Computed values

3C-SiC, Rh_{C}, q = +1, without phonon-carrier scattering by PBEsol (partly with r2SCAN force constants) + T-matrix and Boltzmann transport (remark: the same calculation in r2SCAN missed its lab check on dopants that give free carriers; the defect's scattering is probably a little low; may not be converged in the phonon mesh; from a small supercell, whose images affect the defect strongly) → kL (300 K, defect conc. 1e17 cm⁻³) 481 W/m·K, lattice thermal conductivity at 300 K for a defect concentration of 1 × 10¹⁸ cm⁻³ 468 W/m·K, kL (300 K, defect conc. 1e19 cm⁻³) 393 W/m·K, lattice thermal conductivity at 300 K for a defect concentration of 1 × 10²⁰ cm⁻³ 191 W/m·K